DFT results

r2SCAN ΔSCF predicts that amorphous In-Ga-Zn oxide (In:Ga:Zn = 1:3:6) (defect-free) (remark: such values missed their lab check; a learned potential made the glass) has a change in the mean binding-energy difference O 1s less Ga 2p (relative to crystalline β-Ga2O3, mean over 8 quenched samples) of -0.20 eV, a change in the mean binding-energy difference O 1s less Ga 2p (relative to crystalline β-Ga2O3, lowest of 8 quenched samples) of -0.28 eV, a change in the mean binding-energy difference O 1s less Ga 2p (relative to crystalline β-Ga2O3, highest of 8 quenched samples) of -0.13 eV, a scatter (1σ) of the change in the mean binding-energy difference O 1s less Ga 2p (over 8 quenched samples) of 0.05 eV, a change in the mean binding-energy difference O 1s less In 3d (relative to crystalline In2O3, mean over 8 quenched samples) of 0.24 eV and a change in the mean binding-energy difference O 1s less In 3d (relative to crystalline In2O3, lowest of 8 quenched samples) of 0.07 eV.